Calculated properties

crystal	functional	surface energy [J/m²]	clearing potential [eV]	distance to a phase boundary [eV]	segregation energy [eV]
Ga in the Si(001) surface at a strain of −1.6% and Al chemical potential Δμ = −0.4 eV	r2SCAN	1.40	-0.520	0.12	-1.39